Calculated properties

When tetragonal ZnBe$_{31}$O$_{32}$ (111) [P-4m2, #115] is calculated with r2SCAN (remark: may be polar), the surface energy is 2.9 J/m2. When hexagonal CaHf$_3$B$_8$ [P6/mmm, #191] is calculated with Ziman's formula (on r2SCAN's electron-phonon coupling, with PBEsol's spin-orbit correction), the rise of the phonon-limited resistivity with temperature at 300 K is 0.507 % per K.